rMS-RPBEl predicts that the (1 0 0) surface of strontium platinum tin arsenide (SrPt₂SnAs) [P2₁/m, No. 11] (9.1 Å film) has a density of states within about 0.2 eV of the Fermi level of 0.528 states/eV per atom.